1. a free-standing (100) film of 6 cation layers cut from β (C2/m) Ga2O3, indexed on a 12.2 × 3.0 × 5.8 Å cell, 2×1 cell, with 2 × (O replaced by NH) on each face per 35 Å² cell: r2SCAN+rVV10 (remark: not checked against measurements) surface stress f along the 6.08 Å cell axis (f > 0 for tension) 2.26 N/m, surface stress ⊥ 6.08 Å cell edge (+ tensile, − compressive) 0.26 N/m, magnitude of the shear component of the surface stress along the 6.08 Å axis 0.00 N/m